First-principles data

We ran transition-state theory on optB88-vdW//r²SCAN+rVV10 (no better than guessing on published processes) on the initial uptake of isopropoxodimethylaluminium after the inhibitor acetylacetone (enol) (100 Pa; a full layer wherever it stays) on clean Cu(111) surface versus an a-SiO₂ surface with 4.1 OH groups per nm² (precursor pressure of 10 Pa) (remark: r2SCAN+rVV10 missed its lab check on sticking probabilities; first steps on ideal surfaces, not a film's selectivity; one patch of a glass that a learned potential made; the limits are for a further step that takes 1 s or no time; the reference surface relaxed to a lower form; the slab has a lower form; this approach missed its lab check on selectivity; uptake on Cu(111) is rough; uptake on SiO2 may be too high) and found that its lower limit of log_10[R_uptake(Cu(111))/R_uptake(SiO₂)] at 350 °C is -1.3 and its orders of magnitude by which uptake on Cu(111) is faster than on SiO₂ at 350 °C, upper limit is -0.2.